DFT (PBEsol) run on Mo₂Cr₂CN₃ (space group P3m1, No. 156), Mo-site W (W_{Mo}) (next to 3 C and 3 N), W doping level: 25% finished: a-axis lattice constant = 2.795 Å, lattice parameter c = 10.66 Å, average distance from the dopant site to its 6 nearest neighbors = 2.142 Å, atomic volume change ΔΩ/Ω_0 = 0.382 %
DFT (PBEsol) run on tetragonal perovskite SrZrO₃ finished: ⟨ε_∞⟩ = 4.678, isotropically averaged refractive index n(λ → ∞) = 2.163, optical anisotropy Δn (n_e − n_o) = 0.035